Relaxed structures from a DFT study of the reaction Sn (adatom) + Si (top layer) → Sn (top layer) + Si (adatom) (an adatom's exchange into the top layer) on clean Si0.75Ge0.25(001)-2×1, strained to the lattice of Si (−1.0%)

They can include metastable forms and reference structures, such as a clean host or a free molecule. Learned potentials proposed many of the starting structures, and made any amorphous part.

A slab (Ge27H32Si85Sn), relaxed in r2SCAN+rVV10 with the first 64 atoms held:
145
Lattice="15.3748 0 0 0 15.3748 0 0 0 25" pbc="T T F"
H 1.922 0.796 6.033
H 5.766 0.796 6.033
H 9.609 0.796 6.033
H 13.453 0.758 6
H 1.922 3.047 6.033
H 5.766 3.047 6.033
H 9.609 3.047 6.033
H 13.453 3.085 6
H 1.922 4.64 6.033
H 5.766 4.64 6.033
H 9.609 4.602 6
H 13.453 4.602 6
H 1.922 6.891 6.033
H 5.766 6.891 6.033
H 9.609 6.929 6
H 13.453 6.929 6
H 1.922 8.446 6
H 5.766 8.483 6.033
H 9.609 8.483 6.033
H 13.453 8.483 6.033
H 5.766 10.735 6.033
H 9.609 10.735 6.033
H 13.453 10.735 6.033
H 1.922 10.773 6
H 1.922 12.327 6.033
H 5.766 12.327 6.033
H 9.609 12.327 6.033
H 13.453 12.327 6.033
H 1.922 14.579 6.033
H 5.766 14.579 6.033
H 9.609 14.579 6.033
H 13.453 14.579 6.033
Si 1.922 1.922 7.009
Si 5.766 1.922 7.009
Si 9.609 1.922 7.009
Ge 13.453 1.922 7.009
Si 1.922 5.766 7.009
Si 5.766 5.766 7.009
Ge 9.609 5.766 7.009
Ge 13.453 5.766 7.009
Ge 1.922 9.609 7.009
Si 5.766 9.609 7.009
Si 9.609 9.609 7.009
Si 13.453 9.609 7.009
Si 1.922 13.453 7.009
Si 5.766 13.453 7.009
Si 9.609 13.453 7.009
Si 13.453 13.453 7.009
Si 0 1.922 8.391
Ge 3.844 1.922 8.391
Si 7.687 1.922 8.391
Si 11.531 1.922 8.391
Ge 0 5.766 8.391
Si 3.844 5.766 8.391
Si 7.687 5.766 8.391
Si 11.531 5.766 8.391
Si 0 9.609 8.391
Si 3.844 9.609 8.391
Si 7.687 9.609 8.391
Si 11.531 9.609 8.391
Ge 0 13.453 8.391
Ge 3.844 13.453 8.391
Si 7.687 13.453 8.391
Si 11.531 13.453 8.391
Si 7.613 3.842 9.748
Si 11.561 3.839 9.743
Si 7.645 11.526 9.738
Si 11.531 11.53 9.736
Ge 3.9 -0.001 9.837
Si 7.66 0.005 9.753
Ge 11.577 0 9.79
Si 15.369 0.033 9.759
Si 15.324 3.818 9.775
Si 3.844 3.867 9.77
Si 0.014 7.719 9.775
Si 3.898 7.691 9.752
Ge 7.688 7.685 9.813
Ge 11.57 7.688 9.795
Si 3.838 11.506 9.76
Si 15.354 11.5 9.754
Si 1.964 7.7 11.047
Si 9.583 11.484 11.02
Si 1.905 0.009 11.081
Si 1.892 3.842 11.055
Ge 9.584 3.829 11.072
Si 1.902 11.526 11.052
Si 9.584 15.365 11.068
Si 13.517 0.032 11.213
Si 13.425 3.825 11.205
Si 5.729 3.853 11.195
Si 5.757 7.692 11.227
Si 9.649 7.691 11.167
Ge 5.736 11.539 11.223
Ge 13.444 11.506 11.205
Ge 13.516 7.737 11.287
Si 5.827 15.353 11.255
Si 9.488 13.413 12.314
Si 1.912 1.926 12.398
Si 9.608 1.867 12.449
Si 1.915 5.771 12.376
Si 1.921 9.615 12.401
Si 1.906 13.454 12.384
Si 9.63 5.747 12.472
Si 9.656 9.638 12.458
Si 13.535 13.484 12.548
Si 13.433 1.929 12.623
Ge 5.722 1.934 12.65
Ge 13.475 5.73 12.696
Ge 5.742 5.765 12.665
Ge 5.786 9.582 12.713
Si 5.749 13.466 12.667
Si 13.432 9.653 12.757
Ge 11.436 13.452 13.668
Si 3.691 1.825 13.949
Si 11.461 1.87 13.933
Si 3.699 5.875 13.939
Si 0.107 9.741 13.946
Si 0.085 13.34 13.916
Si 7.755 13.264 13.915
Si 3.722 13.589 13.9
Ge 0.054 2.036 13.963
Ge 7.754 2.041 14.036
Si 0.151 5.664 13.955
Ge 7.79 5.681 14.044
Si 11.455 5.889 14
Si 3.716 9.467 13.955
Si 11.413 9.656 14.029
Si 7.844 9.756 13.979
Si 8.578 15.302 14.622
Si 2.827 3.855 14.676
Si 0.993 7.711 14.681
Si 8.724 7.745 14.714
Ge 2.854 11.537 14.745
Si 0.957 15.349 14.696
Si 10.582 3.884 14.757
Si 10.666 11.623 15.169
Si 10.849 15.312 15.182
Si 3.205 7.674 15.413
Si 10.942 7.747 15.38
Si 0.54 11.553 15.429
Si 0.628 3.88 15.457
Si 8.266 11.557 15.484
Ge 3.249 15.369 15.531
Ge 8.317 3.848 15.689
Sn 12.302 13.334 16.363

A slab (Ge27H32Si85Sn), relaxed in r2SCAN+rVV10 with the first 64 atoms held:
145
Lattice="15.3748 0 0 0 15.3748 0 0 0 25" pbc="T T F"
H 1.922 0.796 6.033
H 5.766 0.796 6.033
H 9.609 0.796 6.033
H 13.453 0.758 6
H 1.922 3.047 6.033
H 5.766 3.047 6.033
H 9.609 3.047 6.033
H 13.453 3.085 6
H 1.922 4.64 6.033
H 5.766 4.64 6.033
H 9.609 4.602 6
H 13.453 4.602 6
H 1.922 6.891 6.033
H 5.766 6.891 6.033
H 9.609 6.929 6
H 13.453 6.929 6
H 1.922 8.446 6
H 5.766 8.483 6.033
H 9.609 8.483 6.033
H 13.453 8.483 6.033
H 5.766 10.735 6.033
H 9.609 10.735 6.033
H 13.453 10.735 6.033
H 1.922 10.773 6
H 1.922 12.327 6.033
H 5.766 12.327 6.033
H 9.609 12.327 6.033
H 13.453 12.327 6.033
H 1.922 14.579 6.033
H 5.766 14.579 6.033
H 9.609 14.579 6.033
H 13.453 14.579 6.033
Si 1.922 1.922 7.009
Si 5.766 1.922 7.009
Si 9.609 1.922 7.009
Ge 13.453 1.922 7.009
Si 1.922 5.766 7.009
Si 5.766 5.766 7.009
Ge 9.609 5.766 7.009
Ge 13.453 5.766 7.009
Ge 1.922 9.609 7.009
Si 5.766 9.609 7.009
Si 9.609 9.609 7.009
Si 13.453 9.609 7.009
Si 1.922 13.453 7.009
Si 5.766 13.453 7.009
Si 9.609 13.453 7.009
Si 13.453 13.453 7.009
Si 0 1.922 8.391
Ge 3.844 1.922 8.391
Si 7.687 1.922 8.391
Si 11.531 1.922 8.391
Ge 0 5.766 8.391
Si 3.844 5.766 8.391
Si 7.687 5.766 8.391
Si 11.531 5.766 8.391
Si 0 9.609 8.391
Si 3.844 9.609 8.391
Si 7.687 9.609 8.391
Si 11.531 9.609 8.391
Ge 0 13.453 8.391
Ge 3.844 13.453 8.391
Si 7.687 13.453 8.391
Si 11.531 13.453 8.391
Si 7.61 3.842 9.729
Si 11.557 3.838 9.731
Si 3.898 7.699 9.743
Si 7.643 11.524 9.747
Si 11.535 11.53 9.74
Ge 11.592 0.004 9.8
Si 15.364 0.033 9.787
Si 15.317 3.81 9.768
Si 3.847 3.857 9.762
Si 0.017 7.722 9.76
Ge 7.679 7.688 9.795
Ge 11.579 7.69 9.782
Si 3.836 11.507 9.769
Si 15.355 11.502 9.776
Si 7.674 15.373 9.758
Ge 3.895 0.002 9.853
Si 1.891 3.826 11.031
Ge 9.575 3.842 11.041
Si 1.964 7.744 11.027
Si 9.586 11.522 11.021
Si 1.904 0.033 11.124
Si 9.644 7.68 11.125
Si 1.911 11.522 11.08
Si 9.6 15.37 11.078
Si 5.736 3.832 11.173
Si 13.416 3.803 11.191
Si 5.758 7.701 11.212
Ge 5.732 11.53 11.246
Ge 13.431 11.53 11.235
Si 13.515 0.018 11.267
Ge 13.524 7.727 11.264
Si 5.839 15.33 11.257
Si 1.9 5.784 12.257
Si 9.591 1.907 12.415
Si 9.626 5.756 12.446
Si 9.617 9.63 12.4
Si 9.584 13.43 12.364
Si 1.915 13.461 12.397
Si 1.886 1.968 12.471
Si 1.899 9.612 12.452
Ge 5.748 1.914 12.636
Ge 13.458 5.71 12.649
Ge 5.769 5.758 12.6
Si 13.496 13.479 12.648
Si 13.411 1.939 12.659
Ge 5.743 9.559 12.746
Si 13.468 9.639 12.732
Si 5.777 13.453 12.7
Si 0.17 5.77 13.794
Si 3.696 5.81 13.771
Si 11.408 1.835 13.92
Si 11.434 9.5 13.943
Si 7.809 13.32 13.933
Si 0.107 13.356 13.929
Si 3.729 13.531 13.912
Ge 11.451 13.551 13.926
Si 3.743 1.75 13.966
Ge 7.769 2.035 14.024
Ge 7.78 5.673 14.022
Si 11.448 5.855 13.967
Si 3.677 9.415 14.044
Si 0.116 9.714 13.976
Si 7.833 9.731 13.966
Ge 0.015 2.064 14.077
Si 2.915 3.796 14.571
Si 10.568 3.852 14.727
Si 8.726 7.722 14.706
Si 10.528 11.504 14.699
Si 8.693 15.346 14.674
Si 0.977 15.368 14.729
Ge 2.814 11.497 14.785
Si 0.605 7.675 15.049
Si 0.731 4.062 15.341
Si 3.027 7.497 15.259
Si 10.909 0.028 15.407
Si 10.95 7.688 15.403
Si 8.307 11.539 15.438
Si 0.519 11.555 15.437
Ge 3.269 15.318 15.541
Ge 8.304 3.848 15.678
Sn 1.395 6.396 17.231

A slab (Ge27H32Si85Sn), relaxed in r2SCAN+rVV10 with the first 64 atoms held:
145
Lattice="15.3748 0 0 0 15.3748 0 0 0 25" pbc="T T F"
H 1.922 0.796 6.033
H 5.766 0.796 6.033
H 9.609 0.796 6.033
H 13.453 0.758 6
H 1.922 3.047 6.033
H 5.766 3.047 6.033
H 9.609 3.047 6.033
H 13.453 3.085 6
H 1.922 4.64 6.033
H 5.766 4.64 6.033
H 9.609 4.602 6
H 13.453 4.602 6
H 1.922 6.891 6.033
H 5.766 6.891 6.033
H 9.609 6.929 6
H 13.453 6.929 6
H 1.922 8.446 6
H 5.766 8.483 6.033
H 9.609 8.483 6.033
H 13.453 8.483 6.033
H 5.766 10.735 6.033
H 9.609 10.735 6.033
H 13.453 10.735 6.033
H 1.922 10.773 6
H 1.922 12.327 6.033
H 5.766 12.327 6.033
H 9.609 12.327 6.033
H 13.453 12.327 6.033
H 1.922 14.579 6.033
H 5.766 14.579 6.033
H 9.609 14.579 6.033
H 13.453 14.579 6.033
Si 1.922 1.922 7.009
Si 5.766 1.922 7.009
Si 9.609 1.922 7.009
Ge 13.453 1.922 7.009
Si 1.922 5.766 7.009
Si 5.766 5.766 7.009
Ge 9.609 5.766 7.009
Ge 13.453 5.766 7.009
Ge 1.922 9.609 7.009
Si 5.766 9.609 7.009
Si 9.609 9.609 7.009
Si 13.453 9.609 7.009
Si 1.922 13.453 7.009
Si 5.766 13.453 7.009
Si 9.609 13.453 7.009
Si 13.453 13.453 7.009
Si 0 1.922 8.391
Ge 3.844 1.922 8.391
Si 7.687 1.922 8.391
Si 11.531 1.922 8.391
Ge 0 5.766 8.391
Si 3.844 5.766 8.391
Si 7.687 5.766 8.391
Si 11.531 5.766 8.391
Si 0 9.609 8.391
Si 3.844 9.609 8.391
Si 7.687 9.609 8.391
Si 11.531 9.609 8.391
Ge 0 13.453 8.391
Ge 3.844 13.453 8.391
Si 7.687 13.453 8.391
Si 11.531 13.453 8.391
Si 7.608 3.845 9.746
Si 11.552 3.842 9.749
Si 3.894 7.689 9.749
Si 3.828 11.502 9.749
Si 7.66 11.529 9.736
Si 11.541 11.527 9.736
Ge 3.898 0.004 9.83
Si 7.676 0.002 9.76
Ge 11.591 0.001 9.796
Si 15.36 0.028 9.77
Si 15.321 3.817 9.776
Si 3.85 3.863 9.78
Si 0.022 7.714 9.763
Ge 7.674 7.689 9.802
Ge 11.568 7.692 9.796
Si 15.349 11.504 9.762
Si 1.962 7.693 11.045
Si 9.599 11.539 11.024
Si 1.907 0.013 11.076
Si 9.604 0.035 11.084
Si 1.889 3.835 11.056
Ge 9.568 3.837 11.075
Si 1.903 11.529 11.056
Si 5.825 0.005 11.234
Si 13.518 0.017 11.245
Si 5.738 3.828 11.212
Si 13.423 3.808 11.206
Si 5.751 7.675 11.221
Si 9.63 7.703 11.152
Ge 5.735 11.53 11.19
Ge 13.439 11.528 11.226
Ge 13.53 7.705 11.266
Si 9.666 13.456 12.339
Si 1.911 1.922 12.406
Si 1.909 5.765 12.374
Si 1.92 9.61 12.393
Si 9.61 9.675 12.434
Si 1.935 13.463 12.382
Si 9.57 1.908 12.472
Si 9.616 5.774 12.459
Si 13.402 1.924 12.639
Si 5.748 13.465 12.591
Si 13.537 13.477 12.626
Ge 5.767 1.917 12.7
Ge 13.467 5.713 12.697
Ge 5.732 5.753 12.662
Ge 5.746 9.578 12.687
Si 13.48 9.624 12.71
Si 7.795 13.433 13.73
Si 3.705 1.815 13.944
Si 11.42 1.822 13.936
Si 3.69 5.861 13.936
Si 0.135 13.341 13.921
Si 3.766 13.589 13.891
Ge 11.513 13.617 13.91
Ge 0.043 2.024 13.968
Ge 7.772 5.628 14.048
Si 0.145 5.651 13.958
Si 11.426 5.836 13.975
Si 3.703 9.448 13.953
Si 11.461 9.489 13.953
Si 0.124 9.731 13.953
Si 7.786 9.681 13.972
Ge 7.806 1.9 14.101
Si 10.677 11.549 14.646
Si 2.828 3.836 14.678
Si 10.56 3.82 14.737
Si 0.997 7.693 14.681
Si 8.711 7.68 14.726
Ge 2.893 11.538 14.731
Si 0.995 15.356 14.702
Si 8.393 11.613 15.191
Si 8.567 15.232 15.153
Si 3.209 7.657 15.42
Si 10.938 7.681 15.398
Si 0.592 11.548 15.429
Si 10.957 0.019 15.453
Si 0.628 3.869 15.456
Ge 3.295 15.363 15.529
Ge 8.314 3.796 15.682
Sn 6.963 13.547 16.401

A slab (Ge27H32Si85Sn), relaxed in r2SCAN+rVV10 with the first 64 atoms held:
145
Lattice="15.3748 0 0 0 15.3748 0 0 0 25" pbc="T T F"
H 1.922 0.796 6.033
H 5.766 0.796 6.033
H 9.609 0.796 6.033
H 13.453 0.758 6
H 1.922 3.047 6.033
H 5.766 3.047 6.033
H 9.609 3.047 6.033
H 13.453 3.085 6
H 1.922 4.64 6.033
H 5.766 4.64 6.033
H 9.609 4.602 6
H 13.453 4.602 6
H 1.922 6.891 6.033
H 5.766 6.891 6.033
H 9.609 6.929 6
H 13.453 6.929 6
H 1.922 8.446 6
H 5.766 8.483 6.033
H 9.609 8.483 6.033
H 13.453 8.483 6.033
H 5.766 10.735 6.033
H 9.609 10.735 6.033
H 13.453 10.735 6.033
H 1.922 10.773 6
H 1.922 12.327 6.033
H 5.766 12.327 6.033
H 9.609 12.327 6.033
H 13.453 12.327 6.033
H 1.922 14.579 6.033
H 5.766 14.579 6.033
H 9.609 14.579 6.033
H 13.453 14.579 6.033
Si 1.922 1.922 7.009
Si 5.766 1.922 7.009
Si 9.609 1.922 7.009
Ge 13.453 1.922 7.009
Si 1.922 5.766 7.009
Si 5.766 5.766 7.009
Ge 9.609 5.766 7.009
Ge 13.453 5.766 7.009
Ge 1.922 9.609 7.009
Si 5.766 9.609 7.009
Si 9.609 9.609 7.009
Si 13.453 9.609 7.009
Si 1.922 13.453 7.009
Si 5.766 13.453 7.009
Si 9.609 13.453 7.009
Si 13.453 13.453 7.009
Si 0 1.922 8.391
Ge 3.844 1.922 8.391
Si 7.687 1.922 8.391
Si 11.531 1.922 8.391
Ge 0 5.766 8.391
Si 3.844 5.766 8.391
Si 7.687 5.766 8.391
Si 11.531 5.766 8.391
Si 0 9.609 8.391
Si 3.844 9.609 8.391
Si 7.687 9.609 8.391
Si 11.531 9.609 8.391
Ge 0 13.453 8.391
Ge 3.844 13.453 8.391
Si 7.687 13.453 8.391
Si 11.531 13.453 8.391
Si 7.599 3.844 9.736
Si 11.559 3.842 9.736
Si 3.89 7.694 9.746
Si 11.53 11.524 9.746
Si 7.687 0.004 9.775
Ge 11.581 0.001 9.803
Si 15.352 0.029 9.783
Si 15.329 3.81 9.765
Si 3.841 3.864 9.767
Si 0.031 7.72 9.753
Ge 7.654 7.692 9.786
Ge 11.57 7.689 9.778
Si 3.844 11.509 9.764
Si 7.662 11.524 9.751
Si 15.348 11.506 9.765
Ge 3.912 15.372 9.843
Ge 9.571 3.796 11.043
Si 1.962 7.696 11.047
Si 1.911 0.011 11.08
Si 9.61 0.012 11.116
Si 1.89 3.833 11.05
Si 9.619 7.688 11.101
Si 1.905 11.532 11.055
Si 9.595 11.506 11.057
Si 5.72 3.84 11.189
Si 13.435 3.782 11.181
Si 5.742 7.695 11.22
Ge 13.535 7.734 11.235
Ge 13.432 11.54 11.23
Ge 5.749 11.56 11.232
Si 13.499 0.023 11.267
Si 5.844 15.361 11.268
Si 1.912 1.925 12.404
Si 1.899 5.762 12.366
Si 9.536 5.754 12.363
Si 1.928 9.613 12.393
Si 9.641 9.588 12.443
Si 9.596 13.426 12.381
Si 1.927 13.46 12.39
Si 9.635 1.912 12.491
Ge 13.5 5.72 12.598
Ge 5.697 5.764 12.635
Ge 5.751 1.937 12.672
Si 13.385 1.932 12.672
Ge 5.767 9.59 12.705
Si 13.489 9.635 12.706
Si 5.794 13.476 12.697
Si 13.503 13.482 12.651
Si 11.402 5.744 13.734
Si 3.701 1.83 13.947
Si 0.123 5.657 13.939
Si 3.672 5.867 13.93
Si 0.126 9.74 13.947
Si 0.117 13.345 13.928
Si 7.824 13.351 13.94
Si 3.75 13.597 13.91
Ge 11.47 13.573 13.944
Si 11.417 1.945 14.013
Ge 0.042 2.034 13.961
Ge 7.75 5.637 13.976
Si 3.707 9.46 13.96
Si 11.49 9.529 13.972
Si 7.821 9.759 13.991
Ge 7.784 2.074 14.057
Si 8.702 0.005 14.681
Si 2.81 3.847 14.681
Si 0.973 7.695 14.677
Si 8.609 7.701 14.66
Ge 2.872 11.543 14.738
Si 10.548 11.533 14.721
Si 0.981 15.364 14.702
Si 10.783 3.931 15.163
Si 10.891 7.592 15.201
Si 10.911 0.055 15.394
Si 0.596 3.884 15.45
Si 3.188 7.66 15.413
Si 0.573 11.55 15.434
Si 8.323 11.566 15.439
Ge 3.269 0.006 15.535
Ge 8.339 3.903 15.691
Sn 12.425 5.654 16.353

A slab (Ge27H32Si85Sn), relaxed in r2SCAN+rVV10 with the first 64 atoms held:
145
Lattice="15.3748 0 0 0 15.3748 0 0 0 25" pbc="T T F"
H 1.922 0.796 6.033
H 5.766 0.796 6.033
H 9.609 0.796 6.033
H 13.453 0.758 6
H 1.922 3.047 6.033
H 5.766 3.047 6.033
H 9.609 3.047 6.033
H 13.453 3.085 6
H 1.922 4.64 6.033
H 5.766 4.64 6.033
H 9.609 4.602 6
H 13.453 4.602 6
H 1.922 6.891 6.033
H 5.766 6.891 6.033
H 9.609 6.929 6
H 13.453 6.929 6
H 1.922 8.446 6
H 5.766 8.483 6.033
H 9.609 8.483 6.033
H 13.453 8.483 6.033
H 5.766 10.735 6.033
H 9.609 10.735 6.033
H 13.453 10.735 6.033
H 1.922 10.773 6
H 1.922 12.327 6.033
H 5.766 12.327 6.033
H 9.609 12.327 6.033
H 13.453 12.327 6.033
H 1.922 14.579 6.033
H 5.766 14.579 6.033
H 9.609 14.579 6.033
H 13.453 14.579 6.033
Si 1.922 1.922 7.009
Si 5.766 1.922 7.009
Si 9.609 1.922 7.009
Ge 13.453 1.922 7.009
Si 1.922 5.766 7.009
Si 5.766 5.766 7.009
Ge 9.609 5.766 7.009
Ge 13.453 5.766 7.009
Ge 1.922 9.609 7.009
Si 5.766 9.609 7.009
Si 9.609 9.609 7.009
Si 13.453 9.609 7.009
Si 1.922 13.453 7.009
Si 5.766 13.453 7.009
Si 9.609 13.453 7.009
Si 13.453 13.453 7.009
Si 0 1.922 8.391
Ge 3.844 1.922 8.391
Si 7.687 1.922 8.391
Si 11.531 1.922 8.391
Ge 0 5.766 8.391
Si 3.844 5.766 8.391
Si 7.687 5.766 8.391
Si 11.531 5.766 8.391
Si 0 9.609 8.391
Si 3.844 9.609 8.391
Si 7.687 9.609 8.391
Si 11.531 9.609 8.391
Ge 0 13.453 8.391
Ge 3.844 13.453 8.391
Si 7.687 13.453 8.391
Si 11.531 13.453 8.391
Si 7.604 3.842 9.734
Si 11.554 3.839 9.735
Si 3.902 7.698 9.741
Si 7.646 11.526 9.743
Si 11.532 11.533 9.735
Si 7.673 0.001 9.762
Ge 11.595 0.006 9.803
Si 15.362 0.027 9.78
Si 15.32 3.808 9.769
Si 3.847 3.859 9.767
Si 0.016 7.725 9.755
Ge 7.678 7.689 9.79
Ge 11.57 7.693 9.776
Si 3.834 11.499 9.777
Si 15.356 11.499 9.779
Ge 3.898 0.001 9.851
Si 1.889 3.784 11.036
Ge 9.57 3.841 11.045
Si 1.963 7.707 11.017
Si 9.588 11.528 11.019
Si 1.899 0.013 11.106
Si 9.603 0.002 11.08
Si 9.638 7.68 11.122
Si 1.906 11.495 11.099
Si 5.734 3.834 11.188
Si 13.419 3.804 11.191
Si 5.762 7.699 11.209
Ge 13.518 7.735 11.247
Ge 5.739 11.542 11.245
Ge 13.428 11.555 11.227
Si 13.523 0.033 11.269
Si 5.838 15.354 11.264
Si 1.92 5.75 12.247
Si 9.6 1.91 12.427
Si 9.617 5.76 12.446
Si 9.623 9.633 12.39
Si 1.933 13.446 12.389
Si 9.593 13.435 12.364
Si 1.931 1.919 12.463
Si 1.948 9.556 12.472
Ge 13.433 5.728 12.631
Ge 5.747 5.772 12.612
Ge 5.723 1.924 12.672
Si 13.439 1.951 12.675
Ge 5.775 9.567 12.731
Si 13.444 9.654 12.703
Si 5.792 13.467 12.691
Si 13.508 13.497 12.655
Si 0.143 5.737 13.775
Si 3.664 5.751 13.768
Si 11.426 1.843 13.925
Si 11.428 9.509 13.941
Si 7.82 13.335 13.931
Si 0.136 13.417 13.92
Si 3.752 13.57 13.905
Ge 11.46 13.564 13.93
Si 3.697 1.837 13.985
Ge 7.766 2.048 14.029
Ge 7.769 5.677 14.025
Si 11.436 5.859 13.963
Si 7.852 9.74 13.964
Si 0.064 9.82 13.979
Ge 0.073 2.091 14.067
Si 3.746 9.415 14.068
Si 0.907 7.768 14.568
Si 1.044 0.038 14.743
Si 10.574 3.852 14.739
Si 8.732 7.722 14.701
Si 10.531 11.52 14.697
Si 8.699 15.364 14.676
Ge 2.886 11.517 14.765
Si 3.229 3.872 15.047
Si 0.825 4.065 15.268
Si 3.104 7.473 15.31
Si 10.916 0.038 15.41
Si 10.956 7.694 15.402
Si 0.582 11.619 15.427
Si 8.311 11.551 15.437
Ge 3.326 15.353 15.541
Ge 8.309 3.857 15.685
Sn 2.455 5.159 17.237

A slab (Ge27H32Si85Sn), relaxed in r2SCAN+rVV10 with the first 64 atoms held:
145
Lattice="15.3748 0 0 0 15.3748 0 0 0 25" pbc="T T F"
H 1.922 0.796 6.033
H 5.766 0.796 6.033
H 9.609 0.796 6.033
H 13.453 0.758 6
H 1.922 3.047 6.033
H 5.766 3.047 6.033
H 9.609 3.047 6.033
H 13.453 3.085 6
H 1.922 4.64 6.033
H 5.766 4.64 6.033
H 9.609 4.602 6
H 13.453 4.602 6
H 1.922 6.891 6.033
H 5.766 6.891 6.033
H 9.609 6.929 6
H 13.453 6.929 6
H 1.922 8.446 6
H 5.766 8.483 6.033
H 9.609 8.483 6.033
H 13.453 8.483 6.033
H 5.766 10.735 6.033
H 9.609 10.735 6.033
H 13.453 10.735 6.033
H 1.922 10.773 6
H 1.922 12.327 6.033
H 5.766 12.327 6.033
H 9.609 12.327 6.033
H 13.453 12.327 6.033
H 1.922 14.579 6.033
H 5.766 14.579 6.033
H 9.609 14.579 6.033
H 13.453 14.579 6.033
Si 1.922 1.922 7.009
Si 5.766 1.922 7.009
Si 9.609 1.922 7.009
Ge 13.453 1.922 7.009
Si 1.922 5.766 7.009
Si 5.766 5.766 7.009
Ge 9.609 5.766 7.009
Ge 13.453 5.766 7.009
Ge 1.922 9.609 7.009
Si 5.766 9.609 7.009
Si 9.609 9.609 7.009
Si 13.453 9.609 7.009
Si 1.922 13.453 7.009
Si 5.766 13.453 7.009
Si 9.609 13.453 7.009
Si 13.453 13.453 7.009
Si 0 1.922 8.391
Ge 3.844 1.922 8.391
Si 7.687 1.922 8.391
Si 11.531 1.922 8.391
Ge 0 5.766 8.391
Si 3.844 5.766 8.391
Si 7.687 5.766 8.391
Si 11.531 5.766 8.391
Si 0 9.609 8.391
Si 3.844 9.609 8.391
Si 7.687 9.609 8.391
Si 11.531 9.609 8.391
Ge 0 13.453 8.391
Ge 3.844 13.453 8.391
Si 7.687 13.453 8.391
Si 11.531 13.453 8.391
Si 7.607 3.849 9.745
Si 3.889 7.683 9.737
Si 7.66 11.53 9.735
Si 11.542 11.533 9.735
Si 15.355 0.026 9.773
Si 11.55 3.846 9.751
Si 15.32 3.817 9.776
Si 3.849 3.872 9.781
Si 0.029 7.711 9.759
Ge 7.68 7.684 9.799
Ge 11.586 7.685 9.786
Si 3.83 11.516 9.75
Si 15.35 11.508 9.762
Ge 3.903 15.372 9.84
Si 7.673 15.371 9.765
Ge 11.575 15.37 9.805
Si 1.968 7.691 11.042
Si 9.599 11.513 11.022
Si 1.904 0.012 11.079
Si 1.888 3.842 11.055
Ge 9.565 3.853 11.076
Si 9.65 7.65 11.131
Si 1.904 11.531 11.055
Si 9.589 15.357 11.105
Si 13.422 3.814 11.207
Si 5.738 3.871 11.211
Si 5.741 7.659 11.196
Ge 13.439 11.53 11.226
Ge 5.737 11.578 11.191
Si 13.506 0.014 11.251
Ge 13.543 7.7 11.26
Si 5.835 15.367 11.258
Si 1.905 1.927 12.4
Si 9.583 1.898 12.435
Si 1.915 5.77 12.381
Si 1.938 9.609 12.387
Si 9.71 9.617 12.371
Si 9.572 13.396 12.397
Si 1.916 13.461 12.387
Si 9.601 5.765 12.501
Si 13.404 1.924 12.64
Ge 5.737 9.588 12.599
Si 13.512 13.477 12.641
Ge 5.729 1.945 12.656
Ge 13.467 5.714 12.699
Ge 5.773 5.782 12.705
Si 13.504 9.623 12.693
Si 5.758 13.479 12.675
Si 7.829 9.607 13.749
Si 3.692 1.836 13.941
Si 11.408 1.851 13.922
Si 3.706 5.881 13.937
Si 11.5 9.441 13.933
Si 3.737 9.464 13.938
Si 0.141 9.723 13.938
Si 0.117 13.334 13.933
Si 7.76 13.373 13.945
Si 3.734 13.606 13.906
Ge 11.475 13.565 13.935
Ge 0.042 2.03 13.968
Ge 7.754 2.08 14.044
Si 0.148 5.655 13.961
Si 11.44 5.869 13.992
Ge 7.823 5.805 14.109
Si 10.674 11.467 14.649
Si 8.678 0.017 14.692
Si 2.829 3.863 14.678
Si 10.564 3.87 14.736
Si 1.016 7.693 14.684
Ge 2.893 11.536 14.73
Si 0.978 15.356 14.7
Si 8.603 7.834 15.184
Si 8.391 11.456 15.187
Si 10.9 0.04 15.397
Si 3.239 7.681 15.413
Si 0.592 11.53 15.427
Ge 3.266 0.013 15.535
Si 0.63 3.874 15.458
Si 10.997 7.703 15.456
Ge 8.319 3.891 15.681
Sn 6.98 9.517 16.411
